Crystal, Symmetry, Case, Method, Result
monoclinic Cs2BiSbO4, C2, "C2 configuration, 33% heteroatomic pairs", MACE-MPA-0+D3(BJ) (machine-learned potential), bulk modulus K 24 GPa
trigonal ordered In0.5Al0.5N, P3m1, "+1.6% (0001) biaxial strain, out-of-plane dimension fixed", CHGNet 0.3.0+D3(BJ) (machine-learned potential), lowest zone-center optical phonon frequency (negative if imaginary) 123.8 cm⁻¹